First-principles data

| Compound | System | Theory | Remark | Result |
|---|---|---|---|---|
| gaseous AlHMeCl | name: chlorohydrido(methyl)aluminium | ωB97X-D3(BJ) | - | Hirshfeld charge of the aluminum atom 0.55 e; Hirshfeld charge on the terminal H atom bonded to the central Al -0.15 e; Hirshfeld fragment charge of the CH3 ligand -0.16 e; Hirshfeld charge of the chlorine atom -0.23 e |
| gaseous AlFCl⁻ | singlet, anion of: chlorofluoroaluminium | ωB97X-D3(BJ) | - | Hirshfeld charge of the aluminum atom -0.14 e; Hirshfeld charge of the fluorine atom -0.40 e; Hirshfeld charge of the chlorine atom -0.45 e |
| gaseous AlCl2(PH3) | name: dichloro(phosphine)aluminium | ωB97X-D3(BJ) | - | Hirshfeld charge of the aluminum atom 0.22 e; q_Hirshfeld per Cl atom -0.26 e; total Hirshfeld charge q of the PH3 moiety 0.29 e; Hirshfeld spin density on Al 0.75; Hirshfeld spin on each Cl 0.08; net spin on coordinated PH₃ by Hirshfeld partitioning 0.10 |
| gaseous Al(iBu)3⁻ | doublet, anion of: triisobutylaluminium (TIBA) | ωB97X-D3(BJ) | the ion is at best metastable | Hirshfeld charge of the aluminum atom 0.13 e; least positive Hirshfeld charge on one isobutyl ligand -0.39 e; most positive Hirshfeld charge on one isobutyl ligand -0.35 e; Hirshfeld spin density on Al 0.69; lowest Hirshfeld spin population on one isobutyl ligand 0.08; highest Hirshfeld spin population on one isobutyl ligand 0.11 |
| gaseous Al(NH2)3 | name: triamidoaluminium | ωB97X-D3(BJ) | - | Hirshfeld charge of the aluminum atom 0.60 e; net Hirshfeld charge per NH₂ group -0.20 e |
| gaseous AlF2I | name: difluoroiodoaluminium | ωB97X-D3(BJ) | - | Hirshfeld charge of the aluminum atom 0.67 e; q_Hirshfeld per F atom -0.29 e; Hirshfeld charge of the iodine atom -0.09 e |
| gaseous AlOCl2⁺ | singlet, rearranged, cation of: dichlorooxoaluminium | ωB97X-D3(BJ) | - | Hirshfeld charge of the aluminum atom 0.92 e; Hirshfeld charge of the oxygen atom -0.21 e; minimum Hirshfeld charge on a single Cl atom 0.01 e; most positive Cl net atomic charge by Hirshfeld partitioning 0.29 e |
| gaseous AlFI⁺ | singlet, cation of: fluoroiodoaluminium | ωB97X-D3(BJ) | - | Hirshfeld charge of the aluminum atom 0.98 e; Hirshfeld charge of the fluorine atom -0.21 e; Hirshfeld charge of the iodine atom 0.23 e |
| gaseous AlO(OH)⁺ | doublet, cation of: hydroxooxoaluminium | ωB97X-D3(BJ) | - | Hirshfeld charge of the aluminum atom 1.22 e; Hirshfeld charge on the terminal O atom bonded to the central Al -0.14 e; Hirshfeld charge on the OH ligand -0.09 e; Hirshfeld spin density on Al 0.07; Hirshfeld spin density on the terminal O of the central Al atom 0.93; Hirshfeld spin population on the hydroxo ligand 0.00 |
| gaseous Al(SiCl3)Cl2 | name: dichloro(trichlorosilyl)aluminium | ωB97X-D3(BJ) | - | Hirshfeld charge of the aluminum atom 0.46 e; Hirshfeld charge on the trichlorosilyl ligand -0.09 e; q_Hirshfeld of each terminal Cl on the central Al -0.18 e |
| gaseous AlMeCl2⁺ | doublet, cation of: dichloro(methyl)aluminium | ωB97X-D3(BJ) | - | Hirshfeld charge of the aluminum atom 0.73 e; Hirshfeld fragment charge of the CH3 ligand 0.34 e; q_Hirshfeld per Cl atom -0.04 e; Hirshfeld spin density on Al 0.15; Hirshfeld spin population on CH₃ 0.72; Hirshfeld spin on each Cl 0.06 |
| gaseous AlH2(tBu) | name: (tert-butyl)dihydridoaluminium | ωB97X-D3(BJ) | - | Hirshfeld charge of the aluminum atom 0.49 e; q_Hirshfeld of each terminal H on the central Al -0.17 e; net Hirshfeld charge on the tert-butyl fragment -0.15 e |
| gaseous AlCl2⁺ | singlet, cation of: aluminium dichloride | ωB97X-D3(BJ) | - | Hirshfeld charge of the aluminum atom 0.96 e; q_Hirshfeld per Cl atom 0.02 e |
| gaseous AlMe2(iBu)⁻ | doublet, anion of: isobutyldimethylaluminium | ωB97X-D3(BJ) | the ion is at best metastable | Hirshfeld charge of the aluminum atom 0.07 e; net Hirshfeld charge of each methyl (CH3) ligand -0.34 e; Hirshfeld charge on the isobutyl ligand -0.37 e; Hirshfeld spin density on Al 0.75; Hirshfeld spin population per CH3 ligand 0.08; Hirshfeld spin population on the isobutyl ligand 0.08 |
| gaseous AlH2(SiH3)⁻ | doublet, anion of: dihydrido(silyl)aluminium | ωB97X-D3(BJ) | - | Hirshfeld charge of the aluminum atom -0.13 e; q_Hirshfeld of each terminal H on the central Al -0.23 e; total charge of the silyl moiety in the Hirshfeld scheme -0.40 e; Hirshfeld spin density on Al 0.78; Hirshfeld spin population on each terminal H atom bonded to the central Al 0.04; integrated Hirshfeld spin density on the silyl group 0.15 |
| gaseous AlCl(NH2)2 | name: diamidochloroaluminium | ωB97X-D3(BJ) | - | Hirshfeld charge of the aluminum atom 0.58 e; Hirshfeld charge of the chlorine atom -0.23 e; net Hirshfeld charge per NH₂ group -0.18 e |